Calculated properties

With r2SCAN + T-matrix and Boltzmann transport, we obtain for the point defect O_C in diamond (C) (1×10²⁰ cm⁻³ of defects in the +2 charge state, neglecting phonon-carrier scattering) (remark: this method missed its lab check on dopants that give free carriers) a lattice thermal conductivity (T = 300 K, boundary mean free path Λb = 20 nm) of 66.4 W/(m K), a lattice thermal conductivity (T = 300 K, boundary mean free path Λb = 100 nm) of 193 W/(m K) and a lattice thermal conductivity (T = 300 K, boundary mean free path Λb = 1000 nm) of 398 W/(m K).